O vacancy with 2 N in place of 2 O beside it near the interface of Al2SiO5 on GaN(0001), 0.8 Å into the amorphous Al2SiO5 from interface 1, the Ga face, (0001), of GaN against Al2SiO5 | r2SCAN meta-GGA (remark: one site in one model; involves a charge at which two N have bonded as N2 or its anion; the defect moves or rebonds away from this site; includes a wider rearrangement of the stack; an unsure charge correction; its depth differs with its charge; the same calculation in HSE06 missed its lab check) | Et − Ev (+3/0), GaN 1.18 eV
O-decorated V_N near the interface between SiO2 and GaN(1-100), 0.5 Å into the GaN from interface 1 | HISS (remark: one site in one model; a metastable level in HSE06; the same calculation in HSE06 missed its lab check) | Et − Ev (+1/0), GaN 3.63 eV | Et − Ev (0/-1), GaN 3.09 eV
near-interface V_Ga, fully strained (pseudomorphic) Al0.5Ga0.5N on GaN(0001), 1.6 Å into the GaN from interface 2, the N face, (000-1), of GaN against Al0.5Ga0.5N, at a site bonded to 4 N | HISS (remark: one site in one model; the defect moves or rebonds away from this site; not converged with the cell's size; the same calculation in HSE06 missed its lab check) | Et − Ev (+4/+3), GaN 0.44 eV | Et − Ev (+3/0), GaN 1.02 eV
V_Ga + 2 H near the Al2O3/GaN(0001) interface, 3.4 Å into the GaN from interface 1, the Ga face, (0001), of GaN against Al2O3 | TASK (remark: one site in one model; a metastable level in HSE06; includes a wider rearrangement of the stack; the same calculation in HSE06 missed its lab check) | Et − Ev (+2/+1), GaN 1.28 eV